Computed values

Q: What does DFT (PBEsol) give for Mo incorporated on the Si sublattice (Mo_Si) in wurtz-stannite Cu2MgSiS4 (1 out of 4) (remark: doubtful: two programs disagree under PBEsol)?
A: The maximum local spin moment is 1.132 μ_B.

Q: What does SevenNet-l3i5 (machine-learned potential) give for InCaGe (P63/mmc)?
A: The K0 is 42 GPa.

Q: What does hybrid DFT (HSE06) give for Sn5AlGe8Te14 (Cm) (middle pair)?
A: The calculated ε(lowest unoccupied) − ε(highest occupied) is 0.000 eV.

Q: What does hybrid DFT (HSE06) give for a neutral Ir vacancy in K2IrO4 (C2/m) (28-atom cell)?
A: The near-Fermi-level density of states (DOS, window half-width ≈ 0.4 eV) is 0.115 states/eV per atom, the spin polarisation of the electronic states near the Fermi level is 95.03 % and the total spin moment per cell is 1 μ_B.

Task: estimate the hybrid DFT (HSE06) result for a (010) slab of ordered PbS0.2Te0.8 (C2/m) (6.7 Å thick film).
Answer: calculated E_gap 0.4 eV

Task: estimate the DFT (r2SCAN) result for the (100) surface of Co2Pt (C2/m) (15.4 Å film).
Answer: net magnetization 1.5 μB/atom

Q: What does DFT (PBEsol) give for a (010) slab of ordered Sc0.5Ga0.5N (C2/m) (6.2 Å thick film) (remark: doubtful: the cells may differ in a second way, such as a distortion that only some of them made, so their differences needn't come from the stated change)?
A: The ionization potential is 4.1 eV.

Q: What does DFT (PBEsol) give for a neutral Pb vacancy (V_Pb) (site 1 of 2) in Pb6S5Te (C2/m) (36-atom supercell, referenced to the pure elements)?
A: The defect formation enthalpy ΔHf is 2.1 eV.

Task: estimate the DFT-LDA result for a (100) slab of NiS2 (Pnnm) (13.6 Å thick film) (remark: doubtful: it includes the strain energy of another functional's geometry).
Answer: surface energy per unit area 0.9 J/m^2

Q: What does PBEsol+D3(BJ) give for the (11-20) surface of CdHg3ZnTe5 (R3m) (9.1 Å film) (remark: doubtful: it includes the strain energy of another functional's geometry)?
A: The surface energy per unit area is 0.4 J/m^2.

Q: What does AM05 give for the (010) surface of CaLaO4 (Cm) (4.0 Å film)?
A: The vacuum work function is 4.2 eV.

Task: estimate the DFT (PBEsol) result for Y substituting for Zr in BaZrO3 (I4/mcm) (1 in 8).
Answer: energy of substitution 3.0 eV

Task: estimate the HSE12s result for a (110) slab of RhMn4Ta5 (P4/mmm) (8.5 Å thick film).
Answer: vacuum work function 4.7 eV

Q: What does r2SCAN+D3(BJ) give for BaSrMg2In6 (C222)?
A: The volume per atom is 28 Å3/atom.

Task: estimate the hybrid DFT (HSE06) result for VRb2F2Cl4 (C2/m).
Answer: net magnetization 0.1 μB/atom

Task: estimate the DFT (r2SCAN) result for the (100) surface of Ir3Zn (I4/mmm) (5.7 Å film).
Answer: ⟨dNN⟩ 2.632 angstrom, film thickness (nucleus to nucleus) 4.061 angstrom and shortest nearest-neighbor distance 2.597 angstrom